Computed values

When CsMgCl3·6H2O [C2/c, #15] is calculated with r2SCAN meta-GGA, the effective mass of holes in the b direction is 2.3 mₑ, the hole effective mass at 2° from the a axis is 2.4 mₑ and the m* of holes at 2° from the normal to (001) is 3.4 mₑ.
We ran r2SCAN+rVV10 on ReTl2Cl5F [I4mm, #107] and found that its hole effective mass in the ab plane is 3.8 mₑ and its effective hole mass along the crystallographic c axis is 2.2 mₑ.
We ran r2SCAN meta-GGA on Nb2Ba2TeO10 [Pbca, #61] and found that its hole effective mass along a is 6.4 mₑ, its effective mass of holes in the b direction is 16 mₑ and its effective hole mass along the crystallographic c axis is 21 mₑ.
When Rb3AgSe2O8 [P-3m1, #164] is calculated with r2SCAN meta-GGA, the hole effective mass in the ab plane is 4.1 mₑ and the effective hole mass along the crystallographic c axis is 10 mₑ.
When PbCa3F2 [Cmcm, #63] is calculated with r2SCAN meta-GGA, the hole effective mass along a is 0.65 mₑ, the effective hole mass along the crystallographic c axis is 2.5 mₑ and the effective mass of holes in the b direction is 11 mₑ.
We ran r2SCAN meta-GGA on NiCeKS3 [Cmcm, #63] and found that its hole effective mass along a is 1.8 mₑ and its effective hole mass along the crystallographic c axis is 9.0 mₑ.
We ran r2SCAN meta-GGA on Na2K2F5 [C2/m, #12] and found that its m* of holes at 15° from the normal to (001) is 47 mₑ.
We ran r2SCAN+rVV10 on AuKFrSb [P21/m, #11] and found that its effective mass of holes in the b direction is 0.90 mₑ, its hole effective mass at 12° from the a axis is 1.3 mₑ and its m* of holes at 12° from the normal to (001) is 1.8 mₑ.
When Cr8FeZn3S16 [R3m, #160] is calculated with r2SCAN meta-GGA, the hole effective mass in the ab plane is 4.2 mₑ and the effective hole mass along the crystallographic c axis is 4.9 mₑ.
When ZnTeO4 [Pnc2, #30] is calculated with r2SCAN meta-GGA, the effective hole mass along the crystallographic c axis is 0.65 mₑ, the effective mass of holes in the b direction is 3.8 mₑ and the hole effective mass along a is 31 mₑ.
We ran r2SCAN+U on CoAgF4 [P-1, #2] and found that its mh* (2° from c) is 2.1 mₑ.
We ran r2SCAN+rVV10 on GaK3Cs6Sb4 [P63/mmc, #194] and found that its hole effective mass in the ab plane is 2.2 mₑ and its effective hole mass along the crystallographic c axis is 1.1 mₑ.
We ran r2SCAN+U on Ce2SCl4 [C2/c, #15] and found that its m* of holes at 2° from the normal to (001) is 29 mₑ.
We ran r2SCAN+rVV10 on NaK4Rb3Cl8 [R-3m, #166] and found that its hole effective mass in the ab plane is 3.7 mₑ and its effective hole mass along the crystallographic c axis is 3.8 mₑ.
We ran r2SCAN meta-GGA on CaSeO3 [P21, #4] and found that its hole effective mass at 7° from the a axis is 3.2 mₑ, its effective mass of holes in the b direction is 4.1 mₑ and its m* of holes at 7° from the normal to (001) is 7.4 mₑ.
When WCl4 [P-1] is calculated with r2SCAN+U+rVV10, the mh* (3° from b) is 4.1 mₑ and the hole effective mass along a direction 21° from [111] is 23 mₑ.